Computed values

r2SCAN gives Sr2Pd4Ge3Sb in P-4m2 an average volume per atom of 21 Å^3/atom.
r2SCAN gives HfPdCuSi2 in I-4m2 an average volume per atom of 15 Å^3/atom.
r2SCAN predicts that MgNi3Sn3 in R-3 has an average volume per atom of 18 Å^3/atom.
r2SCAN gives Li2Ag(CO3)2 in P-1 an average volume per atom of 11 Å^3/atom.
r2SCAN+rVV10 gives CsNiPaTe3 in P2_1/m an average volume per atom of 34 Å^3/atom.
r2SCAN predicts that Ca4ZnIn2 in R-3m has an average volume per atom of 31 Å^3/atom.
r2SCAN predicts that CaRu(BO3)2 in R-3 has an average volume per atom of 11 Å^3/atom.
r2SCAN gives Ti2FeCo2IrAl2 in P-4m2 an average volume per atom of 13 Å^3/atom.
r2SCAN gives La2Zn3Al in Fmmm an average volume per atom of 24 Å^3/atom.
r2SCAN predicts that TiMnCu4In2 in P4/mmm has an average volume per atom of 15 Å^3/atom.
r2SCAN predicts that Sr4Rh2ZrO9 in P321 has an average volume per atom of 14 Å^3/atom.
r2SCAN predicts that KAg2RhF6 in R-3 has an average volume per atom of 16 Å^3/atom.